Simulation summary

Formula; Space group; Case; Method; Remark; Result
ZnO; -; Pt at the Zn position, charge +1, spin 1/2, about Cs symmetry, nucleus: Zn with 4 O at 1.96 to 1.97 Å, 3.51 Å from the atom with the most spin, mean of 2 alike; r²SCAN on HSE06 geometries; -; "zinc-67 nuclear quadrupole coupling constant (NQCC) 3.42 MHz; spin density integrated over the atom's Voronoi cell 0.007 electrons"
InGaZnO4; P2/m, #10; F–F complex (F_O–F_i), Ga and Zn ordered in rows, charge +2, spin 1, on the O site with 2 Ga and 2 Zn at a mean 1.99 Å, about C1 symmetry, nucleus: Zn with 5 O at 1.96 to 2.13 Å, 5.05 Å from the atom with the most spin; HSE06; the defect's images may have set the spin's place; "zinc-67 nuclear quadrupole coupling constant (NQCC) -12.1 MHz; ηQ 0.18; spin density integrated over the atom's Voronoi cell 0.000 electrons; s-orbital spin population in the atom's PAW sphere -0.007 electrons; PAW-sphere p spin population of the atom -0.007 electrons; d-orbital spin population in the atom's PAW sphere 0.013 electrons"